First-principles data

## PdSnS4 in P2/m
rVV10 results
electronic density of states near the Fermi level (within about 0.4 eV): 0.172 states/eV per atom

## orthorhombic CuGeO3 in Pmma
PBEsol+DMFT results
remark: not the ground state
largest long-lived d-shell local moment in the paramagnetic state: 0.862 μB
largest instantaneous d-shell moment m_inst: 0.940 μB

## Cs2Li3At5 in C2/m
PBEsol results
electron effective mass m*: 0.24 m_0

## vanadium aluminium carbide MAX phase
HSE06 results
electronic density of states near the Fermi level (within about 0.4 eV): 0.421 states/eV per atom